First-principles data

MS2 gives HfSnO4 (P-4m2) a V/N of 11.2 Å^3/atom.

vdW-DF3-opt2 predicts that NbTe2 (P63/mmc) has a near-Fermi-level density of states (DOS, window half-width ≈ 0.4 eV) of 0.668 states/eV per atom.

PET-OMAD-S+D3(BJ) (machine-learned potential) predicts that Sr2CaBr6 (C2/m) (-0.75% uniaxial strain along [001]) has an E_strain of 0.208 meV atom⁻¹ and an axial stress under uniaxial loading (tensile positive) of -0.278 GPa.

HSE06 predicts that Nb3Si2 (P4/mbm) (+1.6% biaxial strain in the (100) plane) has a calculated band-gap energy of 0.00 eV.

LDA gives La2GeBr2 (P-3m1) (+3.38% shear strain between [1-100] and [11-20]) a calculated band-gap energy of 0.23 eV.

LDA gives TaZr2C2 (P63/mmc) (remark: doubtful: it includes the strain energy of another functional's geometry) a ΔH_f of -0.68 eV atom⁻¹.

r²SCAN predicts that Y6Sb5S (C2/m) has a ⟨d⟩ from the Sb site to its 6 NNs of 3.071 Å.

PBEsol gives zinc-blende TiC (F-43m) a calculated band-gap energy of 0.35 eV.

r²SCAN predicts that Rh5Pd4 (I4/mmm) has a ΔH_f of 0.10 eV atom⁻¹.

PBEsol+DMFT gives MnTaMoIr (P4/nmm) a calculated band-gap energy of 0.00 eV.

MGGAC predicts that C2H8N6NiS2 (P21/c) (at 4 GPa) (remark: doubtful) has an electron band mass of 5.26 mₑ.

r²SCAN gives RbIn3I4 (Cmmm) (remark: doubtful) a m_h* (harmonic average over directions) of 0.296 mₑ.